According to DFT-PBEsol, wurtzite Zn0.67Mg0.33O:Ga with 12.5% cation-site substitution and 6.25% of cation sites vacant for charge compensation (stress-free, one quasi-random Zn23Mg16Ga6O48 cell, single domain) (remark: not checked against measurements) has a piezoelectric modulus e33 of 1.68 C m⁻², a piezoelectric modulus e31 of -0.65 C m⁻², a piezoelectric modulus e15 of -0.40 C m⁻² and an e31,f of -1.76 C m⁻².
At the r2SCAN-D4/SMD//B3LYP-D4 level, the aqueous cleavage of the B-O bond of B(OH)2-OSi(OH)3 (a cluster model of borosilicate glass) by H2O2 (keeping its O-O bond) (3 further explicit waters, etchant at 1 mol/L, associative path) (remark: this method missed its lab check; in ωB97M-V/SMD it lies below a neighboring minimum, so is no barrier from that side) shows a Gibbs free energy of the first transition state (B-O bond formation and H transfer) relative to the separated reactants at 25 °C of 31.3 kJ mol⁻¹.
According to r2SCAN+rVV10//rev-vdW-DF2, *SiCl2I → *SiClI + *Cl on NbSi2(10-12) (Si-terminated) (remark: the same calculation in rev-vdW-DF2 missed its lab check) has an energy barrier for the surface reaction from the adsorbed initial state of 0.35 eV.
At the PBEsol (partly with r2SCAN force constants) + T-matrix and Boltzmann transport level, a vacancy on the O sublattice of ZnInGaO4 (IGZO) (R3m) (ordered model, (3 Ga + 1 Zn)-coordinated O site, charge +2, no free-carrier scattering, 1e20 defects/cm³, averaged over directions) (remark: the same calculation in r2SCAN missed its lab check on dopants that give free carriers; the defect's scattering is probably a little low; the change in the bonds probably reaches beyond the atoms calculated; the real, disordered material conducts heat much less well; a lower structure may have been missed; this charge state may not be the stable one) shows a lattice thermal conductivity κ_L at 300 K for a boundary mean free path of 20 nm of 4.53 W m⁻¹ K⁻¹, a lattice thermal conductivity κ_L at 300 K for a boundary mean free path of 100 nm of 7.63 W m⁻¹ K⁻¹ and a lattice thermal conductivity κ_L at 300 K for a boundary mean free path of 1000 nm of 12.9 W m⁻¹ K⁻¹.
At the DFT (r2SCAN) level, a Zn atom (bonded to 4 O at 1.86 to 2.17 Å) in amorphous In-Zn-O with In:Zn = 2:1 (defect-free, quenched sample 2) (remark: such values missed their lab check; a learned potential made the glass) shows a ⁶⁷Zn quadrupole coupling constant (C_Q) of 43.4 MHz and a η_Q of 0.63.
According to binary-encounter-Bethe (BEB) theory on Hartree-Fock orbitals with an ωB97M-V threshold, gaseous WO(NMe2) (name: (dimethylamido)oxotungsten) (remark: not checked against measurements; Hartree-Fock's electronic state may differ from DFT's) has a Maxwellian electron-impact ionization rate coefficient at T_e = 2 eV of 6.4e-16 m³/s, a Maxwellian electron-impact ionization rate coefficient at T_e = 3 eV of 3.8e-15 m³/s, a Maxwellian electron-impact ionization rate coefficient at T_e = 5 eV of 2.1e-14 m³/s and a Maxwellian electron-impact ionization rate coefficient at T_e = 10 eV of 9.7e-14 m³/s.
At the ωB97M-V without VV10//ωB97X-D3(BJ) level, gaseous SnMe3(GeH3) (name: (germyl)trimethyltin) shows a μ_tot of 1.11 D.
At the hybrid DFT (HSE06) level, a Si dangling bond back-bonded to three C atoms near the Al2O3/4H-SiC(0001) interface (0.9 Å into the 4H-SiC from interface 1, the Si face, (0001), of 4H-SiC against Al2O3) (remark: one site in one model) shows a M_tot (spin) for charge state 0 of 1 Bohr magnetons, a shortest bond length of the Si atom, to C, charge state 0 of 1.872 angstrom, an IAO partial charge on Si (charge state 0) of 0.79 e and a maximum Hirshfeld spin moment on a single atom (Si), charge state 0 of 0.57 Bohr magnetons.
According to optB88-vdW//r2SCAN+rVV10, the reaction N-H* + Hf(NO3)4 → N-Hf(NO3)3* + HNO3 on AlN(0001) fully covered by NH2 and NH3 in a 3:1 ratio, one per top Al site (1.00 nm² cell) (remark: r2SCAN+rVV10 missed its lab check on barriers; a higher saddle may lie on the way; the polar slab has an unscreened field) has a ΔE_TS (vs. separated reactants) of 0.86 eV.
At the PBEsol at r2SCAN's lattice level, the N_O–W_Hf complex in ordered Hf0.5Zr0.5O2 (Pc) (polar orthorhombic phase, Hf and Zr in alternate (001) planes, charge +1, at a 3-fold site of O, C1 symmetry, local vibrational mode: the only one, mainly a stretch of W-N) (remark: its lab check passed, but had no case like this) shows a harmonic vibrational frequency of 959 cm^-1.
At the ωB97M-V//ωB97X-D3(BJ) level, the gas-phase ion-pair formation e⁻ + BMe3(NMe3) → BMe2(NMe3)⁺ + CH3⁻ + e⁻ (remark: not checked against measurements) shows a thermodynamic energy threshold E_thr at 0 K of 8.16 eV.
According to LC-ωPBE-D3(BJ)/SMD//B3LYP-D4, the aqueous reaction of HF2⁻ and NH4⁺ with Si(NH2)2(OH)-NHSiH3 (a model cluster for Si3N4) that breaks the Si–N bond (3 further explicit waters, etchant at 1 mol/L, its parts already together, associative path) (remark: this method missed its lab check) has a G(reactant complex) − G(separated reactants) at 25 °C of 0.6 kJ mol⁻¹, a G(TS1) − G(separated reactants) for Si–F formation at 25 °C of 23.9 kJ mol⁻¹, a free-energy difference at 25 °C (first intermediate, an adduct, minus separated reactants) of -30.6 kJ mol⁻¹, a Gibbs free energy of the second transition state (H transfer) relative to the separated reactants at 25 °C of -19.7 kJ mol⁻¹, a G(INT2, adduct) − G(separated reactants) at 25 °C of -24.1 kJ mol⁻¹ and a Gibbs free energy of TS3 (Si-F bond formation) relative to the separated reactants at 25 °C of 8.4 kJ mol⁻¹.
According to DFT (r2SCAN), W (wolfram) (Im-3m) (in compression along [100], other stresses relaxed) has a transverse strain perpendicular to the loading direction and to [010] at 10.9% compressive strain of 4.0 %, a transverse strain perpendicular to the loading direction and to [010] at 12% compressive strain of 4.8 % and a transverse strain perpendicular to the loading direction and to [010] at 14% compressive strain of 7.1 %.
At the r2SCAN+rVV10 level, an N atom (in C2H6N; bonded to 2 C, and to 2 Mo of the surface) of reacted ZrCp(NMe2)3 (split into C9H17N2Zr (on Mo and O) and C2H6N (on Mo)) on Mo(110) with half a monolayer of O adsorbed at three-fold hollows in a (2×1) pattern (coverage 0.89 per nm²) (remark: other products may be lower) shows a d_min(N–C) of 1.45 angstrom, a max. N-C bond distance of 1.47 angstrom, a shortest adsorbate–surface N–Mo distance of 2.13 angstrom, a length of the longest bond from nitrogen to surface molybdenum of 2.21 angstrom and a vertical position with respect to the top non-H surface atom prior to adsorption of 0.7 angstrom.
According to transition-state theory on r2SCAN+rVV10, the reaction CCTBA → Co2(CO)5(C6H10)* + CO (CCTBA = dicobalt hexacarbonyl tert-butylacetylene) on amorphous SiO2 surface bearing 4.1 OH groups per nm² (1.45 nm² cell, gas at 10 Pa) (remark: this method missed its lab check on sticking probabilities; a lower path may exist; one patch of a glass that a learned potential made; the saddle may be that of another motion; the slab has a lower form) has an activation energy of the reaction from the adsorbed state, from the local Arrhenius slope at 250 °C of 1.87 eV, a log10 of the forward prefactor in s⁻¹ at 250 °C, with the adsorbed state as the initial state of 15.2, a log10 of the rate constant from the adsorbed state in s⁻¹ at 250 °C of -2.9, a base-10 logarithm of the reverse rate coefficient in s⁻¹ at 250 °C of 8.4 and a lg of the reactive collision probability at the surface at 250 °C of -12.8.
According to r2SCAN-D4//PBE0-D3(BJ), the gas-phase reaction Ga(iBu)Cl2 → GaHCl2 + Me2C=CH2 (remark: not checked against measurements) has an enthalpy change of the reaction at 298 K of 109.5 kJ mol⁻¹.
At the hybrid DFT (HSE06) level, oxygen interstitial defect in a-In-Ga-O, In/Ga = 3/1 (at a site where it rests at charge 0 as a peroxide ion, with O bonded to Ga at 1.96 Å, In at 2.20 Å, and O bonded to Ga at 1.88 Å, In at 2.56 Å) (remark: a learned potential made the glass; not checked against measurements, and a related check on crystals missed; the RPA puts such levels lower in energy; one site in one model) shows a transition level ε(0/2−) measured down from the CBM of 0.67 eV.
According to HSE06 ΔSCF on r2SCAN+rVV10 geometries, a surface O atom (bonded to 3 Hf, and to Si of the adsorbate; 1.3 Å below the adsorbate-free surface's top heavy atom) beside the adsorbed product of the step O-H* + Si(OEt)4 → O-Si(OEt)3* + EtOH on hydroxylated monoclinic HfO2(-111) surface (2.3 terminal OH/nm², 2.3 bridging OH/nm²) (coverage 0.76 per nm²) (remark: its lab check passed, but had no case like this; the product may have lower forms) has a BE(O 1s) relative to E_vac of the surface prior to adsorption (single-line experimental calibration) of 535.42 eV and an O 1s relative binding energy (substrate line set to zero) of 0.22 eV.
At the ωB97M-V//ωB97X-D3(BJ) level, the dissociation of gaseous CH2ClI⁺ into CH2Cl and I⁺ (remark: not checked against measurements) shows an E_diss at 0 K of 2.68 eV.
According to PBEsol on rescaled r2SCAN geometries, a suspended (111)-oriented film, 0.66 nm in thickness, of ZrN (zirconium(III) nitride) (Fm-3m) (5 atomic layers, both faces Zr-terminated, 300 K, current along [1-21]) (remark: not checked against measurements) has a Sharvin conductance per unit width with E_F shifted by -0.2 eV of 8.17 G₀/nm, a Sharvin conductance per unit width with E_F shifted by -0.1 eV of 7.96 G₀/nm, a Sharvin conductance per unit width with E_F shifted by +0.1 eV of 3.99 G₀/nm and a Sharvin conductance per unit width with E_F shifted by +0.2 eV of 5.58 G₀/nm.
At the RPBE//rev-vdW-DF2 level, the CCHCHCHCCH2CH2CO* + O* → CCHCHCHCCHCH2CO* + OH* step on the (111) surface of Rh shows an activation barrier from reactants adsorbed at infinite separation of 1.32 eV.
At the r2SCAN on HSE06 geometries level, Sn on Si's site next to Zn on Si's site in diamond cubic Si (Fd-3m) (charge -1, spin 1/2, about C3v symmetry, nucleus: Si with 3 Si at 2.34 to 2.35 Å and 1 Sn at 2.53 Å, 2.53 Å from the atom with the most spin, mean of 3 alike) shows an atomic spin population (Voronoi partitioning) of 0.033 electrons.
At the r2SCAN+rVV10 level, initially bare bixbyite Y2O3(111), after adsorbing 3.1 HCl per nm² (1.94 nm² cell) (remark: a rebuilt layer, which a real surface needn't reach) shows a mean Bader charge of added H bonded to 1 O of 0.57 e and a r(H-O), average bond length for added H atoms bonded to 1 O of 0.962 angstrom.
At the rev-vdW-DF2 level, Mo3P (trimolybdenum phosphide) (I-42m) shows a nearest-neighbor Mo-Mo distance of 2.563 angstrom and a shortest Mo-P interatomic distance of 2.438 angstrom.
At the hybrid DFT (HSE06) level, the point defect Mg_Ce in ceria (ceric oxide) (Fm-3m) (remark: r2SCAN misplaces the host's 4f levels; the host's gap may be too narrow) shows a transition level ε(+/0) measured from the VBM of 1.40 eV, a transition level ε(+/0) measured down from the CBM of 2.23 eV, a transition level ε(0/2−) measured from the VBM of 1.73 eV and a transition level ε(0/2−) measured down from the CBM of 1.90 eV.
According to rev-vdW-DF2, Ga(CH3)3 on bare Ru(0001) (coverage 0.99 per nm², intact) (remark: the same calculation in r2SCAN+rVV10 missed its lab check; at best metastable, as a reacted form is lower in r2SCAN+rVV10) has an adsorption energy, negative when adsorption is favourable of -1.47 eV.
According to r2SCAN-D4//PBE0-D3(BJ), the gas-phase reaction SeH(OiPr) → SeH(OH) + propene (remark: not checked against measurements) has a H_TS − H_reactants at 298 K, single step of 201.3 kJ mol⁻¹.
According to ωB97X-D3(BJ), the gas-phase ligand exchange Pt(MeCp)(CH3)3 + Al(CH3)2Cl → Pt(MeCp)(CH3)2Cl + Al(CH3)3 has a Pt-Cl bond length in the first product (bond formed by the reaction) of 2.32 angstrom, a Mayer bond order (MBO) of the newly formed Pt–Cl bond in the first product of 0.79, a Hirshfeld atomic charge of platinum in product 1 of 0.49 e, an Al-C distance (new bond, second product) of 1.96 angstrom, a Mayer's bond order for the new aluminum-carbon bond in the second-listed product of 1.05 and a Hirshfeld charge at the Al center of the second product of 0.59 e.
At the transition-state theory on r2SCAN-D4//PBE0-D3(BJ) level, the gas-phase reaction TiCp2(OtBu)2 → TiCp2(OH)(OtBu) + Me2C=CH2 (remark: not checked against measurements) shows a log10 of the high-pressure-limit rate constant in s⁻¹ at 200 °C of -9.6, a log10 of the high-pressure-limit rate constant in s⁻¹ at 300 °C of -5.5 and a log10 of the high-pressure-limit rate constant in s⁻¹ at 400 °C of -2.6.
At the rev-vdW-DF2//r2SCAN+rVV10 level, the etch step *TiCl2 + HCl(g) → *TiCl2-Cl + H (on 1 O) (HCl splitting its H-Cl bond) on rutile TiO2(110) slab chlorinated to 2.6 terminal Cl and 2.6 bridging Cl per square nanometer (at a site where one Ti atom starts bonded to O at 1.83, O at 1.84, O at 1.96, O at 2.01, Cl at 2.47, Cl at 2.50 Å, 1.15 nm² cell) (remark: not checked against measurements; includes the strain of a crowded layer; sensitive to the slab's thickness) shows a reactant adsorption energy before reaction (negative means binding) of -0.56 eV.
At the transition-state theory on ωB97M(2)//PBE0-D3(BJ) level, the gas-phase reaction Mo(NtBu)2(NMe2)2 + HF → Mo(NtBu)2F(NMe2) + HNMe2 (remark: not checked against measurements; the reactants first form a complex; the barrier from the reactants' complex may be much higher) shows a log10(k′/s⁻¹), with k′ the pseudo-first-order rate constant at 100 Pa co-reactant and 200 °C of 5.0, a log10(k′/s⁻¹), with k′ the pseudo-first-order rate constant at 100 Pa co-reactant and 300 °C of 4.5 and a log10(k′/s⁻¹), with k′ the pseudo-first-order rate constant at 100 Pa co-reactant and 400 °C of 4.2.
According to ωB97M-V/SMD//B3LYP-D4, Sn-O scission by HF(aq) in Sn(CH3)(OH)2-OSn(OH)2CH3 (Sn-oxo resist cluster model) (3 further explicit waters, etchant at 1 mol/L, a path on which the metal first binds the new group) (remark: this method missed its lab check; includes the metal's uptake of water; the metal may hold too few waters; forms with a further bridge, which can be much lower, were left out) has a G(reactant complex) − G(separated reactants) at 25 °C of -4.4 kJ mol⁻¹, a G(TS1) − G(separated reactants) for Sn–F formation at 25 °C of -4.3 kJ mol⁻¹, a G_rel of the 1st intermediate (intact bond, new metal-bound group other than H2O, T = 25 °C, referenced to separated reactants) of -42.3 kJ mol⁻¹, a ΔG(TS2, 2 H transfers) vs. separated reactants at 25 °C of 4.6 kJ mol⁻¹, a Gibbs free energy of the second intermediate (bond intact, new non-water ligand on the metal) relative to the separated reactants at 25 °C of -46.8 kJ mol⁻¹ and a ΔG(separated reactants → TS3) at 25 °C with 3 H transfers in TS3 of -2.2 kJ mol⁻¹.